DFT results

amorphous Al2O3 on amorphous SiO2, O atom (bonded to 2 Al at 1.71 to 1.72 Å with an angle of 167°; 3.3 Å from the defect's centre; 4.7 Å into the amorphous Al2O3 from the interface) at an O vacancy with added 2 H (charge +4; 2.0 Å into the amorphous Al2O3 from the interface) in a stack | HSE (remark: one small model of the interface; includes a wider rearrangement of the stack; an unsure alignment; atoms move off their sites; the passivant doesn't stay bonded at the defect) | intrinsic-atomic-orbital (IAO) charge of O (ground state) -0.92 e
atomistic model 2 of GeO2 on the (001) surface of germanium, O atom (bonded to 2 Ge at 1.72 to 1.81 Å with an angle of 117°; 2.5 Å from the defect's centre; 3.2 Å into the amorphous GeO2 from the interface) at an O dangling bond (backed by one Ge) (charge -1; 4.4 Å into the amorphous GeO2 from the interface) in a stack | HSE (remark: one small model of the interface) | intrinsic-atomic-orbital (IAO) charge of O (ground state) -0.85 e